DFT results

formula; space group; theory; crystallographic density D_x [g/cc]; experiment
TlAuCl3; C2/m, no. 12; r2SCAN+rVV10; 6.20; -
calcium stannate; R-3c, no. 167; r2SCAN; 5.48; CaSnO3 (perovskite type, Pnma): density 5.572 g/cm³ (X-ray cell volume)